Formula	Space group	System	Functional	Remark	Result
AlNi₂Ta	No. 225	-	SCAN	-	N(E) within ~0.2 eV of EF 0.532 states/eV per atom; Fermi velocity averaged over the Fermi surface 4.019 10⁵ m/s
CHf₂N₃Ta₂	No. 156	-	SevenNet-l3i5 (machine-learned potential)	-	C44 121.2 GPa; ν_VRH 0.318; longitudinal acoustic velocity (polycrystalline average) 5.916 km s⁻¹; aggregate shear-wave velocity VS 3.054 km s⁻¹; θD^el 451.2 K
CsKNaSb	No. 164	uniaxial strain ∥ [11-20]: -1.5%	r2SCAN	-	elastic strain energy 0.739 meV per atom; uniaxial stress σ (positive in tension) -0.382 GPa
AlAuZr	No. 216	+2% (001) biaxial strain	r2SCAN	-	cell volume per atom 21.2 Å^3/atom
BaNO₂Ta	No. 99	-	PBEsol on HSE06 bands + SOC	-	orientation-averaged electron mobility at room temperature 56.04 cm²/(V s); ab-plane electron mobility μe at room temperature 78.69 cm²/(V s); 300 K electron mobility along the crystallographic c-axis 10.74 cm²/(V s)
PbB2HfO6	R-3	-	MACE-MPA-0 (machine-learned potential)	-	cell volume per atom 12.6 Å^3/atom
AlGa3N2AsSb	Pmm2	-	PET-MAD-S 1.6 (machine-learned potential)	-	cell volume per atom 17.3 Å^3/atom
Cu₄LiNb	No. 216	-	r²SCAN-L	-	cell volume per atom 13.3 Å^3/atom
Cl₂PZn₂	No. 12	-	r2SCAN	without LO-TO splitting	ω_max(Γ) 439 cm^-1
AlCdGa₂La	No. 119	-	HSE06	-	theoretical band gap Eg 0.00 eV
AgF₃Na₂	No. 71	-	HSE06+BSE	-	Eb (lowest direct exciton) 1.900 eV
WAg2Cu	P4/mmm	-	WC	doubtful: it includes the strain energy of another functional's geometry	E_f 0.40 eV/atom